CdInGaO$_4$ (R3m, rhombohedral) / PBEsol / mass per unit volume 6.692 g cm⁻³ / mean nearest-neighbor separation 2.040 Å / unit cell dimension a 3.383 Å / unit cell dimension c 27.11 Å / mean Ga-site bond distance (CN = 5) 1.951 Å
Pt2Fe3 (Immm) / PBEsol / DOS at E$_F$ 0.924 states/eV per atom / spin polarisation of the electronic states near the Fermi level -60.56 % / maximum site-projected spin moment 2.854 Bohr magnetons
Ir$_2$Cu$_3$Al$_3$ (C2/m, monoclinic) / r2SCAN / mass per unit volume 10.40 g cm⁻³ / mean nearest-neighbor separation 2.469 Å / unit cell dimension a 8.780 Å / b-axis length 4.034 Å / conventional unit cell angle β 111.0 ° / mean Ir-site bond distance (CN = 14) 2.764 Å
Ba$_3$SnS$_5$ (I4/mcm, tetragonal) / PBEsol / V/N 27.9 Å^3/atom
Fe3CoNi2 (C2/m) / r2SCAN / magnetic moment per atom 1.92 μB per atom
K$_2$TiMoS$_6$ (P4/mmm, tetragonal), at p = 6 GPa / PET-OMat-S (machine-learned potential) / V/N 20.5 Å^3/atom
alpha-PbO2-type tin dioxide (Pbcn, orthorhombic), uniaxial strain ε = -1.5% along [100] / PBEsol (remark: without LO-TO splitting) / maximum zone-center phonon frequency (no LO-TO splitting) 717 1/cm [measured: unstrained SnO2 (rutile, P42/mnm): highest zone-centre phonon = 776 cm⁻¹ (B2g Raman)]
YScN2 (P4/mmm) / PBE+D2 (remark: doubtful: the gap is so narrow that the bands may be crossed or inverted) / theoretical smallest direct gap 0.048 eV